Simulation summary

bare TiN(100), bis(ethylcyclopentadienyl)ruthenium adsorbed on a full inhibitor layer of diethyl sulfide (bound by Et2S → C2H5S* + C2H5*; 2.2 per nm²), less one molecule per cell,, 1.78 nm² cell, gas at 10 Pa
functional: transition-state theory on rev-vdW-DF2//r2SCAN+rVV10
remark: not checked against measurements; with estimated vibrations
common logarithm of the fraction of sites occupied by the intact molecule at equilibrium at 250 °C, disregarding reactions: -5.0

amorphous HfO2 with 6.7 OH per nm², HfCl4 adsorbed on a full inhibitor layer of isopropanol (bound by iPrOH + OH* → C3H7O* + H2O; 5.0 per nm²), 1.19 nm² cell, gas at 10 Pa
functional: transition-state theory on HSE06-D3(BJ)//r2SCAN+rVV10
remark: not checked against measurements; one patch of a glass that a learned potential made; with estimated vibrations
common logarithm of the fraction of sites occupied by the intact molecule at equilibrium at 250 °C, disregarding reactions: -7.9

W(110) surface covered by half a monolayer of oxygen on triply coordinated sites in a (2×1) pattern, MoCl5 adsorbed, 1.13 nm² supercell, gas pressure 10 Pa
functional: transition-state theory on rev-vdW-DF2//r2SCAN+rVV10
remark: not checked against measurements
common logarithm of the fraction of sites occupied by the intact molecule at equilibrium at 250 °C, disregarding reactions: 0.0

non-crystalline SiO$_2$ with 4.1 surface OH groups per square nanometer, tricarbonyl(trimethylenemethane)ruthenium adsorbed on a full inhibitor layer of (dimethylamino)dimethyl(3,3,3-trifluoropropyl)silane (bound by SiMe2(C2H4CF3)(NMe2) + H* → SiC5H10F3* + C2H7N; 2.1 per nm²), 1.45 nm² supercell, gas pressure 10 Pa
functional: transition-state theory on ωB97M-V//r2SCAN+rVV10
remark: not checked against measurements; one patch of a glass that a learned potential made; the slab has a lower form; with estimated vibrations
common logarithm of the fraction of sites occupied by the intact molecule at equilibrium at 250 °C, disregarding reactions: -8.2

bare Ru(0001), (cyclopentadienyl)tris(dimethylamido)hafnium adsorbed on a full inhibitor layer of octylphosphonic acid (bound by OctPO3H2 → PC8H18O3* + ½ H2; 5.7 per nm²), less one molecule per cell,, 1.57 nm² cell, gas at 10 Pa
functional: transition-state theory on r2SCAN+rVV10
remark: not checked against measurements; the reference layer relaxed to a lower form; with estimated vibrations
common logarithm of the fraction of sites occupied by the intact molecule at equilibrium at 250 °C, disregarding reactions: -9.0

bare Cu(111), (cyclopentadienyl)trimethoxohafnium adsorbed on a full inhibitor layer of acetic acid (bound by AcOH → C2H3O2* + ½ H2; 6.7 per nm²), less one molecule per cell,, 1.48 nm² cell, gas at 10 Pa
functional: transition-state theory on optB88-vdW//r2SCAN+rVV10
remark: not checked against measurements; with estimated vibrations
common logarithm of the fraction of sites occupied by the intact molecule at equilibrium at 250 °C, disregarding reactions: -6.3